{"formula": "H/Si0.5Ge0.5(100)-(2×1) with two H per dimer, one on each atom", "case": "Ti atom (in Cl3Ti; bonded to 3 Cl, and to Si of the surface) of the adsorbed product of the step Si-H* + TiCl4 → Si-TiCl3* + HCl, adsorbed at an areal density of 0.82/nm²", "xc": "r2SCAN ΔSCF on r2SCAN+rVV10 geometries", "remark": "not checked against measurements; one random arrangement of the alloy; the product may have lower forms; less sure for a transition metal in a compound", "initial-state contribution to the Ti 2p3/2 core-level shift relative to Ti bonded to 4 Cl in gas-phase TiCl4 [eV]": -1.16}